Compound & Symmetry & Theory & Surface energy [J/m2] \\
\hline
ThTc3B2(10-10) surface & #191 & DFT (r2SCAN) & 2.2 \\